Calculations on the elementary step Ir(cod)(ads) → Ir(ads) + cod(ads) on Ir(100) (cod: 1,5-cyclooctadiene) with RPBE//rev-vdW-DF2 (remark: this method puts whole depositions too far uphill) yield a reaction energy for separately adsorbed reactants and products of 1.15 eV. Calculations on the reaction RhCp(CO)* → Rh(Cp)* + CO* on Rh(100) with r2SCAN+rVV10//rev-vdW-DF2 (remark: this method puts whole depositions too far uphill; a ligand is bound by another atom than usual; an adsorbate's ring lies on the surface, and has nearly left its metal) yield a reaction energy for separately adsorbed reactants and products of 0.18 eV. Calculations on the reaction HCOOH* → HCO* + OH* on Mo(110) precovered with 1.7 C6H6 per nm² (1.75 nm² cell) with rev-vdW-DF2 (remark: not checked against measurements) yield a reaction energy for separately adsorbed reactants and products of -1.42 eV. With HSE06-D3(BJ)//r2SCAN+rVV10, we obtain for the etch step (*N)2(*NH)Si(NH2) + HF(g) → (*N)(*NH)SiF(NH2) + *NH (HF breaking the Si-N back bond (to *N)) on β-Si$_{3}$N$_{4}$(0001) surface with 6.0 NH$_{2}$ and 6.0 NH groups per nm² (1.50 nm² cell) (remark: not checked against measurements) an energy change from the separated reactants to the product of 0.14 eV and a ΔE (separated reactants → product, best site) of -0.21 eV.